Compound; Space group; Functional; Result
Zr2OsPtBi2; I-42d; r2SCAN; "mean Bader charge (Zr) 1.63 e; mean Bader charge (Os) -1.56 e; mean Bader charge (Pt) -1.61 e; mean Bader charge (Bi) -0.05 e"
NbCuIn2; P4/mmm; r2SCAN; states at the Fermi level 0.23 per eV per atom
Hf4NiCuP2; Pm, No. 6; r2SCAN; bulk modulus 171 GPa
CeAuAl3; I4mm, No. 107; r2SCAN; "electrons per atom (filled shells, Al 3p) 2.2; band centre from the Fermi level (filled shells, Al 3p) -3.17 eV"
SrCa3Sb3; P2_13, No. 198; r²SCAN+rVV10; states at Fermi level with spin-orbit coupling 0.67 per eV per atom
TlAg3Cl2F6; C2/m, No. 12; r2SCAN; calculated band gap 0.09 eV
Rb2Y2ZrS6; C2/m; r²SCAN+rVV10 shifted to the HSE06 gap; "refractive index at 589 nm (perpendicular to the ab plane) 2.22; refractive index at 589 nm (along a) 2.41; refractive index at 589 nm (along b) 2.42"
LaYMo2Si2C; Cm, No. 8; r2SCAN; "interband ε2 (3 eV) 13; interband ε2 (5 eV) 10"